Si3Ge (P-4m2) with a substitutional In concentration of 1.9×10²⁰/cm³ (1.56% of Ge lattice sites), chemically ordered alloy, periodic neutral impurities, r2SCAN lattice of the undoped host, spin-orbit coupling neglected | TASK on r²SCAN geometries (remark: not checked against measurements) | theoretical host bandgap before doping 0.757 eV
BO(a) → B(a) + O(a) dissociation step on the Rh(111) facet | harmonic transition-state theory on r²SCAN+rVV10//rev-vdW-DF2 (remark: the same calculation in rev-vdW-DF2 missed its lab check on barriers; the slab's lower magnetic state isn't used) | log10 of the rate constant of the forward reaction in s⁻¹ at 200 °C -11.6 | log10 of the rate constant of the forward reaction in s⁻¹ at 300 °C -7.6 | log10 of the rate constant of the forward reaction in s⁻¹ at 400 °C -4.8 | base-10 logarithm of the per-site reverse rate constant in s⁻¹ at 300 °C and unit coverages 1.5